r2SCAN meta-GGA predicts that Ru_Sn in ordered inverse spinel zinc orthostannate (space group P4122) (remark: the spin is unsure) has a local moment on the Ru atom (charge 0, in its PAW sphere) of 1.58 μB and a local moment on the Ru atom (charge -1, in its PAW sphere) of 0.87 μB.